Within PET-OMat-S (machine-learned potential), orthorhombic Au$_4$InSn$_2$Sb (space group Pmm2) is found to have a formation energy from the elements of -0.15 eV atom⁻¹.

The (1 0 0) facet of orthorhombic CdHg$_4$SSe$_4$ (space group Imm2) (slab thickness = 8.6 Å) was studied in SevenNet-l3i5 (machine-learned potential), where its surface energy σ equals 0.15 J/m2.

Within WC, a (010) film of Hf$_2$CuGe (ca. 8 Å thick, in the ordered crystal's own setting, outermost Cu sites occupied by Au) is found to have a vacuum work function of 4.19 eV.

Within r2SCAN meta-GGA, a Bi atom occupying a Si lattice site in triclinic Pd$_{13}$Si$_2$ (space group P$\bar{1}$) (substituted fraction x = 1/4) is found to have a lattice parameter a of 5.538 Å, a lattice parameter b of 6.650 Å, a c of 7.002 Å, an average distance from the dopant site to its 7 nearest neighbors of 2.744 Å and a relative variation of the volume per atom of 3.256 %.

A Cl atom occupying a C lattice site in hexagonal Ti$_6$CSb$_2$ (space group P$\bar{6}$2m) (substituted fraction x = 1/6) was studied in HSE06 hybrid DFT, where its electronic density of states near the Fermi level (within about 0.4 eV) equals 0.561 states/eV per atom.

Within HSE06@PBE, a neutral vacancy on the Ge sublattice in orthorhombic HfGeO$_4$ (space group Cmmm) (24-atom supercell) is found to have a calculated maximum gap around the Fermi energy of 2.926 eV, a calculated gap between the highest occupied and lowest unoccupied levels of 1.794 eV, a net μ$_{spin}$ per cell of 4 μB and a maximum site-projected spin moment of 0.639 μB.

Within rVV10, monoclinic Ba$_2$BiSbO$_6$ is found to have a calculated band gap E$_g$ of 1.85 eV.

Measurements on InAs (ZnS type, F-43m) find a formation enthalpy of -57.7 kJ/mol (298 K). Within mBEEF, InAs (space group P42/mnm) (remark: doubtful: it includes the strain energy of another functional's geometry) is found to have a formation energy from the elements of -0.28 eV atom⁻¹.

When undoped Ta2O5 (phase not stated) is measured, the band gap is 4.2 eV (300 K). Within GLLB-SC, an Y atom occupying a Ta lattice site in orthorhombic Ta$_2$O$_5$ (space group Pmmn) (doped with 25% yttrium) is found to have a calculated maximum gap around the Fermi energy of 3.771 eV and a calculated gap between the highest occupied and lowest unoccupied levels of 3.771 eV.

tetragonal LuScAg$_4$O$_8$ (space group I$\bar{4}$) was studied in SevenNet-0 (machine-learned potential), where its G$_{Hill}$ equals 42.72 GPa, its Young's modulus E in the Hill approximation equals 115.3 GPa, its maximum phonon frequency at Γ (simulation cell) equals 560.5 cm-1, its alloy formation enthalpy from the I41/a parent compounds ScAg$_2$O$_4$ and LuAg$_2$O$_4$ equals 1.111 meV atom⁻¹, its Poisson's ratio (Voigt–Reuss–Hill average) equals 0.349 and its aggregate compressional wave velocity V$_P$ equals 4.892 km s⁻¹.

A sheet of monoclinic BaSbSe$_2$F (space group P2$_1$/c) (1L) was studied in HSE06+D3, where its VBM depth below vacuum equals 6.12 eV.

Within DFT (PBEsol), tetragonal CaMg$_4$Ag$_2$ (space group P4$_2$/mnm) is found to have a lowest optical phonon frequency at Γ (imaginary shown as negative) of 48.65 cm-1.

Within HSE06 hybrid DFT, tetragonal HfZr$_3$Au$_2$ (space group P4mm) is found to have an electronic density of states near the Fermi level (within about 0.2 eV) of 0.317 states/eV per atom.

The (1 0 1) facet of tetragonal Nb$_2$MoGa$_2$ (space group P4/mbm) (slab thickness = 10.9 Å) was studied in DFT (PBEsol), where its electronic density of states near the Fermi level (within about 0.2 eV) equals 0.603 states/eV per atom.

The (1 0 0) facet of monoclinic PtPd$_4$Bi (space group C2/m) (slab thickness = 9.3 Å) was studied in MS0, where its calculated band gap E$_g$ equals 0.00 eV.

The (11$\bar{2}$0) facet of hexagonal CaPtAs (space group P$\bar{6}$m2) (slab thickness = 8.4 Å) was studied in DFT-LDA (remark: doubtful: it includes the strain energy of another functional's geometry), where its surface energy σ equals 1.17 J/m2.

monoclinic Hg$_2$TeO$_4$ (space group P2/c) was studied in r2SCAN+D3(BJ), where its formation energy from the elements equals -0.66 eV atom⁻¹.

Sr substituting for Ca in CaCrMnP2 (space group I-4m2) (1 in 5) was studied in DFT (PBEsol), where its substitution energy E$_{sub}$ equals 0.43 eV.

Within HSE06 hybrid DFT, a neutral vacancy on the Te sublattice (site 1 of 2) in monoclinic Cd$_4$HgS$_3$Te$_2$ (space group Cm) (30-atom supercell, referenced to the pure elements) is found to have a formation energy E$_f$ of 2.21 eV.

The (1 1 0) facet of tetragonal Mg$_5$HfAg$_4$ (space group P4/mmm) (slab thickness = 6.7 Å) was studied in r2SCAN meta-GGA, where its vacuum work function equals 3.84 eV.

A neutral Nb vacancy in MgNbPt2 (space group P4/mmm) (32-atom cell) was studied in DFT (PBEsol), where its electronic density of states near the Fermi level (within about 0.4 eV) equals 0.486 states/eV per atom.

Within r2SCAN+D3(BJ)-ATM, a neutral Al-on-As antisite in orthorhombic Ga$_3$AlAs$_2$Sb$_2$ (space group Cmm2) (32-atom supercell, referenced to the pure elements) is found to have a formation energy E$_f$ of 2.48 eV.

Within DFT (PBEsol), a Zn atom occupying a Mn lattice site (site 1 of 2) in tetragonal Mn$_2$CoNi (space group I$\bar{4}$m2) (substituted fraction x = 1/16) (remark: doubtful) is found to have an electronic density of states near the Fermi level (within about 0.4 eV) of 1.254 states/eV per atom, a spin polarisation near the Fermi level of 7.17 %, a net μ$_{spin}$ per cell of 20.01 μB and a maximum site-projected spin moment of 2.139 μB.

Within HSE12, triclinic Hf$_2$Nb$_{16}$C$_{15}$ (space group P1) (close dopant pair) (remark: doubtful: it includes the strain energy of another functional's geometry) is found to have a pair binding energy (negative = bound) of 0.144 eV.

Within OFR2, the (10$\bar{1}$1) facet of 9R Cu (slab thickness = 10.8 Å) is found to have an electronic density of states near the Fermi level (within about 0.2 eV) of 0.301 states/eV per atom.

The (1 1 0) facet of cubic MgPtAgGa (space group F$\bar{4}$3m) (slab thickness = 11.1 Å) was studied in BLYP, where its vacuum work function equals 4.07 eV.

Within r2SCAN meta-GGA, the (10$\bar{1}$0) facet of hexagonal Sc$_6$RuGa$_2$ (space group P$\bar{6}$2m) (slab thickness = 13.2 Å) is found to have a surface energy σ of 1.35 J/m2.

Within r2SCAN meta-GGA, the (1 0 0) facet of orthorhombic Pd$_3$Bi (space group Pmma) (slab thickness = 11.7 Å) is found to have a mean NN distance of 2.818 Å, a separation of the film's two opposite outermost atomic planes of 9.536 Å and a minimum interatomic distance of 2.788 Å.

Within HSE06 hybrid DFT, orthorhombic Zr$_2$Pt$_3$Si$_4$ (space group Cmce) is found to have an electronic density of states near the Fermi level (within about 0.4 eV) of 0.261 states/eV per atom.

The (1 1 0) facet of tetragonal CrPd$_8$ (space group I4/mmm) (slab thickness = 11.6 Å) was studied in SOGGA (remark: not the ground state; doubtful: it includes the strain energy of another functional's geometry), where its surface energy σ equals 1.95 J/m2.

2H-BaNiO3 (space group P63/mmc) was studied in RS-DDH, where its calculated maximum gap around the Fermi energy equals 3.471 eV and its calculated gap between the highest occupied and lowest unoccupied levels equals 3.471 eV.

Within r2SCAN meta-GGA, orthorhombic NbRhP (space group Pnma) is found to have an atomic volume of 14.2 Å³/atom.